Calculated properties

Crystal	Space group	Case	Functional	Remark	Result
the (42-63) twin boundary in hcp Ru	-	-	DFT (r2SCAN)	-	shortest Ru-Ru contact 2.33 Å
AlRu	Pm-3m, cubic	under hydrostatic tension	DFT (r2SCAN)	run without spin, though a magnetic state lies lower at the highest stress; past the first instability in r2SCAN	d_min(Ru–Ru) at peak stress (neighbor pairs of the unstrained lattice) 3.46 Å; longest Ru–Ru bond length at peak stress (bonds as defined in the unstrained crystal) 3.46 Å; d_min(Al–Al) at peak stress (neighbor pairs of the unstrained lattice) 3.46 Å; longest Al–Al bond length at peak stress (bonds as defined in the unstrained crystal) 3.46 Å; shortest interatomic distance d(Ru–Al) at the highest stress for pairs that were neighbours before straining 2.99 Å; d_max(Ru–Al) at peak stress over pairs that are neighbors at zero strain 2.99 Å